Calculated properties

HSE run on η2-AlCu, Al-site Hg (next to 5 Al and 6 Cu), 1 in every 15 substituted finished: substitution energy = 0.66 eV
r²SCAN+rVV10 run on MgHgS₂ (space group I4̄2d), S-site Cl, 1 in every 16 substituted finished: substitution energy = 0.23 eV
r²SCAN run on Bi₂O₂Te (space group I4/mmm), Bi-site Lu, 1 in every 10 substituted finished: substitution energy = -5.41 eV
r²SCAN run on YPd₆Sb₄ (space group P6̄m2), Sb-site P (6-fold site), 1 in every 12 substituted finished: substitution energy = -0.23 eV
OFR2 run on Ca2PtPd (space group P4/mmm), Zn substituting for Pd, 1 in 8 (remark: doubtful: it includes the strain energy of another functional's geometry) finished: substitution energy = 0.64 eV
HSE run on AuCu3 (space group P63/mmc), Ni substituting for Cu, 1 in 18 (remark: doubtful) finished: substitution energy = 0.29 eV
GGA-PBEsol run on fluorite-type CoSi2 (space group Fm-3m), W substituting for Si, 1 in 16 finished: substitution energy = 1.14 eV
optB88-vdW run on ZnGaNO (space group Pca21), Ge substituting for Ga, 1 in 8 (remark: doubtful: it includes the strain energy of another functional's geometry) finished: substitution energy = 1.41 eV
r²SCAN run on IrSn (space group P3̄m1), Sn-site Al, 1 in every 18 substituted finished: substitution energy = -0.27 eV
GGA-PBEsol run on CaAg₂In₂ (space group Fmmm), Ca-site Na, 1 in every 6 substituted finished: substitution energy = 1.24 eV
HSE run on V₆MnCo (space group P4/mmm), Co-site Ga, 1 in every 4 substituted finished: substitution energy = -0.41 eV
r²SCAN+rVV10+SOC run on Ti3Ge (space group Pm-3n), Sb substituting for Ge, 1 in 8 finished: substitution energy = 0.12 eV
GGA-PBEsol run on Nb₂MoZn (space group P4/mmm), Nb-site Ti, 1 in every 16 substituted finished: substitution energy = -0.47 eV
GGA-PBEsol run on GaAlAsSb (space group Cm), Ga-site Mg (site 1 of 3), 1 in every 9 substituted (remark: doubtful) finished: substitution energy = 0.04 eV
r²SCAN run on fluorite-type PtAl2 (space group Fm-3m), Si substituting for Pt, 1 in 8 finished: substitution energy = 2.05 eV
r²SCAN run on Sc₅Si₃ (space group P6₃/mcm), Sc-site Zr (8-fold site), 1 in every 30 substituted finished: substitution energy = 0.12 eV
DFT-LDA run on Cd₈SSe₇ (space group P3m1), Cd-site Zn (site 7 of 8), 1 in every 24 substituted (remark: doubtful: it includes the strain energy of another functional's geometry) finished: substitution energy = -0.31 eV
GGA-PBEsol run on stannite-type Cu₂HgSnSe₄, Sn-site Pd, 1 in every 5 substituted finished: substitution energy = 1.23 eV
r²SCAN+SOC run on Ca2Ir2GaSi (space group P4mm), Y substituting for Ca (8-fold site), 1 in 8 (remark: doubtful: it includes the strain energy of another functional's geometry) finished: substitution energy = -0.35 eV
PET-MAD-S 1.6 (machine-learned potential) run on Fr₂AlSb₂ (space group C2/c), Al-site Cd, 1 in every 6 substituted finished: substitution energy = 1.06 eV
DFT-LDA run on Cd2Hg2SeTe3 (space group Pmm2), Au substituting for Hg, 1 in 8 (remark: doubtful: it includes the strain energy of another functional's geometry) finished: substitution energy = 0.76 eV
r²SCAN+rVV10 run on chalcopyrite CuGaSe₂ (space group I4̄2d), Ga-site Fe, 1 in every 8 substituted finished: substitution energy = 1.04 eV
r²SCAN run on Cs₃RbBr₄ (space group I4/mmm), Rb-site Ba, 1 in every 5 substituted (remark: doubtful) finished: substitution energy = 0.82 eV
PET-OMat-S (machine-learned potential) run on B₅N₃As₂ (space group Cm), As-site Si (site 1 of 2), 1 in every 6 substituted finished: substitution energy = -0.86 eV
HSE run on HfNiGa (space group P6̄2m), Ga-site Li, 1 in every 9 substituted (remark: doubtful: it includes the strain energy of another functional's geometry) finished: substitution energy = 1.79 eV
SCAN+rVV10 run on Mg4Pd2Sn5 (space group P2/m), Cd substituting for Sn (site 2 of 3), 1 in 15 (remark: doubtful: it includes the strain energy of another functional's geometry) finished: substitution energy = -0.07 eV
DFT-LDA run on Ag₂GeSTe₂ (space group Cm), Ag-site Mg, 1 in every 12 substituted (remark: doubtful: it includes the strain energy of another functional's geometry) finished: substitution energy = -1.53 eV
MACE-MPA-0 (machine-learned potential) run on YRhInGa₄ (space group P4/mmm), Ga-site Sn, 1 in every 16 substituted finished: substitution energy = 0.40 eV
TPSS run on NbMoCr₄ (space group F4̄3m), Mo-site vanadium, 1 in every 4 substituted (remark: doubtful: it includes the strain energy of another functional's geometry) finished: substitution energy = -0.13 eV
r²SCAN run on antiperovskite Rb3AuO (space group Pm-3m), Cd substituting for Au, 1 in 7 finished: substitution energy = 1.27 eV
DFT-LDA run on NiAg₂Cu₅ (space group Pmmm), Cu-site Zn (next to 2 Ag and 10 Cu), 1 in every 20 substituted (remark: doubtful: it includes the strain energy of another functional's geometry) finished: substitution energy = -0.43 eV
HSE run on IrNiGe₂Si₂ (space group R3̄m), Ge-site Bi, 1 in every 8 substituted finished: substitution energy = 1.64 eV